Calculated properties

the Langmuir–Hinshelwood step SiH4* + I* → SiH3* + HI* on I-precovered (5.9 I per nm²), Si-terminated Mo3Si(110) (periodic surface cell of 1.35 square nanometres) was studied in rev-vdW-DF2, where its TS Si···H distance (bond cleavage) equals 2.20 Å, its H-I separation at the saddle point for the nascent bond equals 1.80 Å, its ν‡ (magnitude of the imaginary frequency, fixed slab) equals 124 cm^-1, its net charge on the adsorbate at the saddle point (Bader partitioning) equals -0.08 e and its zero-point vibrational energy correction to the forward reaction barrier equals -0.08 eV.
Within PBEsol on r2SCAN geometries, dissolved Os in IrSi [Pnma] (rich limits set by the pure elements or spontaneous vacancies, ignoring other compounds) (remark: not checked against measurements) is found to have an activation energy for interstitial diffusion at equilibrium under Ir-rich conditions, referenced to the most stable site of 4.06 eV and an activation energy for interstitial diffusion at equilibrium under Si-rich conditions, referenced to the most stable site of 5.51 eV.
Within r2SCAN, an N vacancy near the interface of SiO2 on Si3N4 (model 2) (2.2 Å into the amorphous Si3N4 from interface 2, at a site bonded to 3 Si) (remark: one site in one model; shallow levels aren't counted) is found to have a stable charge state at the VBM of amorphous Si3N4 of 3 e and a charge state of lowest formation energy at the conduction band minimum of amorphous Si3N4 of -1 e.
Substitutional Au on the In site in zinc-blende indium(III) arsenide [F-43m] (neutral defect with 2 unpaired electrons, concentration 1 × 10²⁰ cm⁻³) was studied in HSE06 (partly with r2SCAN force constants) + T-matrix and Boltzmann transport (remark: the same calculation in r2SCAN missed its lab check; leaves out scattering by the defect's spin or reorientation; from a small supercell, whose images affect the defect strongly), where its mean phonon-defect scattering rate at 0.5 THz (force-constant perturbation only) equals 2.0 ns⁻¹, its mean phonon-defect scattering rate at 1 THz (force-constant perturbation only) equals 170 ns⁻¹, its mean phonon-defect scattering rate at 1.5 THz (force-constant perturbation only) equals 57 ns⁻¹ and its mean phonon-defect scattering rate at 2 THz (force-constant perturbation only) equals 60 ns⁻¹.
Within RPBE on rescaled r2SCAN geometries (VASP), Zr on Au's site at the coherent twin boundary on (111) in Au [Fm-3m] (relative to its site in the bulk) (remark: not checked against measurements) is found to have a segregation energy in a hexagonally stacked layer 0.0 Å from the fault centre of 0.035 eV and a relative energy of the site with local cubic stacking at a distance of 2.4 Å from the middle of the fault of -0.005 eV.
A Si atom (bonded to 2 N and 2 C) of intact adsorbed SiMe2(NMe2)2 on bare (110) face of GaAs (adsorbed at an areal density of 0.74/nm²) was studied in HSE06 ΔSCF on r2SCAN+rVV10 geometries (remark: not checked against measurements), where its Si 2p3/2 XPS peak shift in binding energy, referenced to the Si site bonded to 2 N and 2 C in SiMe2(NMe2)2 gas equals 0.50 eV.
Within rev-vdW-DF2, solid Hf(C5H15N2Si)3Cl (C5H15N2Si has SMILES CN(C)[N-][Si](C)(C)C) (hypothetical molecular crystal isostructural with its zirconium counterpart, space group P21/c, 4 formula units per primitive cell) is found to have a mean bond length ⟨d(Hf–Cl)⟩ of 2.474 Å, a mean bond length ⟨d(Hf–N)⟩ of 2.186 Å, a shortest non-bonded Cl...H distance between molecules of 2.54 Å, a closest approach of hydrogen atoms in different molecules of 2.15 Å and a shortest non-bonded C...H distance between molecules of 2.82 Å.
Within DD-PBE0 on HSE06 geometries, the complex formed by substitutional Si on the Hf site and substitutional La on the Hf site in hafnium dioxide [Pca2_1] (charge 0, spin 1/2, about C1 symmetry, nucleus: La with 8 O at 2.32 to 2.90 Å, part of the defect, 4.54 Å from the atom with the most spin) (remark: a lower, rearranged state exists; the electron may be partly the host's own) is found to have a site spin magnetisation (Voronoi-cell integration) of 0.007 electrons.
Within r2SCAN on PBEsol geometries, Fe_W at a ⟨100⟩-type edge dislocation in tungsten [Im-3m] (b = ⟨100⟩, line direction ⟨011⟩, slip plane (011), defect spacing of 8.9 Å along the line) (remark: this method missed its lab check; relaxed with another moment than this method's) is found to have an Eb to the dislocation, positive if attractive of 1.67 eV.
Within r2SCAN+rVV10, the band of the antisymmetric deformation of CH3 bonded to Si (6 modes per cell) at the reacting site after the step SiMe3(NMe2) → SiMe3* + NMe2* on bare hexagonal La2O3(0001) (slab model with a cell area of 1.2 nm²) (remark: such values missed their lab check in r2SCAN+rVV10; the product may have lower forms) is found to have a harmonic freq. (intensity-weighted avg.) of 1450 cm^-1 and a harmonic freq. (deuterated, H → D) of 1047 cm^-1.
ZrF4 + SiH2Cl2 → Zr(SiHCl2)F3 + HF (silylation, gas phase) was studied in ωB97M-V//ωB97X-D3(BJ) (remark: not checked against measurements; the saddle lies below the separated products), where its activation enthalpy at 298 K relative to the separated reactants on the singlet surface equals 200.9 kJ/mol.
An O atom (neighbours Zn at 1.95 Å (which has 4 O), Zn at 2.05 Å (5 O), In at 2.14 Å (4 O), In at 2.27 Å (6 O); 1.93 Å from the defect) at an O vacancy (charge +2; the missing O was bonded to 1 In and 3 Zn; nearest metals Zn at 2.3 Å, In at 2.3 Å, Zn at 2.6 Å, Zn at 2.7 Å and Zn at 2.7 Å) in indium zinc oxide (amorphous, 1 In per 3 Zn) (spectral broadening 1 eV, measured ZnO peak used as the energy calibration standard) was studied in LAK with a full core hole on r2SCAN geometries (remark: not checked against measurements; a learned potential made the glass), where its O K-edge absorption intensity at the top of peak 1 of 3 (as a cross section) equals 1.01 Mb, its O K-edge XANES peak height (absolute cross section, 2nd of 3 peaks) equals 0.51 Mb and its O K-edge NEXAFS cross section at the 3rd of 3 maxima equals 0.44 Mb.
A C atom (in C9H17N2Zr; bonded to H, 2 C and Zr; one of 5 alike) of reacted ZrCp(NMe2)3 (split into C9H17N2Zr (on Si and Ti) and C2H6N (on Ti)) on bare C54-TiSi2(001) (coverage 0.64 per nm²) was studied in RPBE ΔSCF on r2SCAN+rVV10 geometries (remark: not checked against measurements; the thin slab distorts; the surface is metastable, as it has a lower form; other products may be lower; a charge-transfer final state, so the main line may lie higher), where its core-level C 1s binding-energy shift (relative to C bonded to H, 2 C and Zr in gaseous ZrCp(NMe2)3, after adding the adsorbate-free surface's work function) equals -1.23 eV.
An O atom (bonded to 3 In; 3.52 Å from the defect) at an O vacancy with one H 3.1 Å away (charge -1; as H on metal; the missing O was bonded to 4 In; the metals nearest to the vacant site are In at 1.7 Å, In at 1.9 Å, In at 2.2 Å, In at 3.1 Å and In at 3.7 Å) in amorphous In-Ga-Zn oxide (In:Ga:Zn = 10:1:1) was studied in r2SCAN (remark: such values missed their lab check; a learned potential made the glass; it may ionize in a larger cell; metals trap two of the electrons, and in HSE06 such forms are almost never as stable as charge +1), where its ¹⁷O NMR quadrupolar coupling parameter C_Q equals 4.53 MHz and its ηQ equals 0.50.
Within HSE06, Cr at an interstitial site in trigonal yttrium oxyfluoride (remark: a lower state may be missing; this method missed its lab check on levels) is found to have a zero-phonon energy for electron capture at a centre of charge +3 of 4.10 eV, a lattice relaxation energy for electron capture by the +3 charge state of 2.38 eV, an emission peak energy for radiative electron capture in charge state +3 of 1.72 eV and a luminescence band width at 300 K for capture of an electron by the defect with charge +3 of 0.94 eV.
The Ti vacancy in rutile titania (M_tot = 2 μ_B at q = 0, M_tot = 1 μ_B at q = -1) was studied in r2SCAN (remark: one charge is never the lowest (negative U); depends on the cell's size), where its configuration-coordinate difference ΔQ between the q = 0 and q = -1 equilibrium geometries equals 6.02 amu^½ Å and its largest atom displacement on changing charge state, 0/-1 equals 1.05 Å.